Sr4ZnTi3O12 (Im-3m) / DFT-r2SCAN / Vzz(Sr) -0.48 ×10²¹ V/m² / η of the EFG at Sr 0.00 / unsigned quadrupole coupling constant (QCC) of Sr 3.55 MHz / highest Sr NQR frequency 0.592 MHz / Vzz(Zn) 0.00 ×10²¹ V/m² / Vzz(Ti) -1.56 ×10²¹ V/m²
Ca1 La2 Mn1 O6 (R-3) / r2SCAN+U / n-type DOS effective mass 4.1 m0 / effective density of states for electrons at T = 300 K 2.1e+20 per cm³ / E(next same-spin CB) − E(lowest CB) 0.01 eV / hole effective mass mp* 2.3 m0 / DOS effective mass m*_DOS (holes) 5.2 m0 / VB effective density of states at 300 K 3e+20 per cm³
La2Pd9Sn4 (P-3m1) / DFT-r2SCAN / imaginary dielectric function ε2 (interband only) at 3 eV 8.6 / imaginary dielectric function ε2 (interband only) at 5 eV 6.6
C4H5LiO2 (C2/c) / DFT-HSE06 / calculated band gap 5.02 eV
NH4SCN (P21/c) / r2SCAN+rVV10 shifted to the HSE06 gap / n∞ 1.76 / electronic contribution to the dielectric constant 3.10 / real refractive index (589 nm) 1.80 / long-wavelength refractive-index anisotropy 0.285 / birefringence value (Δn) at λ = 589 nm 0.315 / Abbe number 28 [experimental value: refractive index 1.546 (at 589 nm, least principal value, 298 K)]
Au4 Ba1 In2 (I4/mcm) / DFT-r2SCAN / R(450 nm) 60 % / R(550 nm) 58 % / R(633 nm) 59 % / R(650 nm) 58 %
Fe1 Mg1 Pd2 (P4/mmm) / DFT-r2SCAN / imaginary dielectric function ε2 (interband only) at 3 eV 11 / imaginary dielectric function ε2 (interband only) at 5 eV 5.5
Sr2YReO6 (P21/c) / DFT-r2SCAN / average on-site plus induced spin moment μs per Re 2 Bohr magnetons
Cu1 Ga1 Ti1 Zr1 (F-43m) / DFT-r2SCAN / Bader partial charge averaged over Zr sites 1.24 e / Bader partial charge averaged over Ti sites 1.09 e / Bader partial charge averaged over Cu sites -1.00 e / Bader partial charge averaged over Ga sites -1.33 e
Br2 Cs2 F2 Pb1 (I4/mmm) / r2SCAN+rVV10 shifted to the HSE06 gap / n∞ 1.80 / electronic contribution to the dielectric constant 3.24 / real refractive index (589 nm) 1.85 / long-wavelength refractive-index anisotropy 0.168 / birefringence value (Δn) at λ = 589 nm 0.197 / Abbe number 25
F2 Tl1 V1 (R-3m) / r2SCAN+U+rVV10 / imaginary dielectric function ε2 (interband only) at 0.5 eV 0.26 / imaginary dielectric function ε2 (interband only) at 0.75 eV 1.4 / imaginary dielectric function ε2 (interband only) at 1 eV 3.9 / imaginary dielectric function ε2 (interband only) at 1.25 eV 4.0 / imaginary dielectric function ε2 (interband only) at 1.5 eV 3.9 / imaginary dielectric function ε2 (interband only) at 2 eV 3.1
Be2(BO3)(OH)·H2O (Cc) / r2SCAN+rVV10 / cell volume per atom 8.1 Å^3/atom